Computed values

rutile MgF2 (P42/mnm), -2% uniaxial strain along [001] / LAK / mean electron effective mass: 0.52 m_e
T2-MgAl2C2, uniaxially strained by +2% along [11-20], zero transverse strain / DFT-PBEsol / mean electron effective mass: 0.36 m_e
YCuO2 (R-3m), constrained to the LaCuO2 lattice / PBE+U / mean electron effective mass: 0.67 m_e
wurtzite ZnO (P63mc), +1.2% biaxial strain in the (0001) plane / WC / mean electron effective mass: 0.13 m_e; vs lab value: unstrained ZnO (P63mc): electron mass 0.28 m_e (density-of-states)
ordered In0.5Ga0.5N (P3m1), biaxial ε_∥ = +2.4%, (0001) plane / LDA (VWN) / mean electron effective mass: 0.05 m_e
cristobalite-type BPO4, under 4.5 GPa pressure / mBJ / mean electron effective mass: 0.65 m_e
BN (P-6m2), biaxial ε_∥ = -3%, (0001) plane / rev-vdW-DF2 / mean electron effective mass: 0.76 m_e
cubic CdF2, under 3 GPa pressure / DFT-r2SCAN / mean electron effective mass: 0.40 m_e; vs lab value: CdF2 (Fm-3m) at ambient pressure: electron mass 0.4 m_e
B2NP (P3m1), biaxial ε_∥ = -0.75%, (0001) plane / DFT-PBE (remark: doubtful: the gap is so narrow that the bands may be inverted) / mean electron effective mass: 0.42 m_e
InScAl2N4 (I-4) / DFT-PBEsol / mean electron effective mass: 0.31 m_e
zinc-blende InP (F-43m), biaxial ε_∥ = -0.75%, (001) plane / DFT-PBEsol / mean electron effective mass: 0.05 m_e; vs lab value: unstrained InP (F-43m): electron mass 0.078 m_e (298 K)
MgO (Fm-3m) / DFT-PBEsol / mean electron effective mass: 0.34 m_e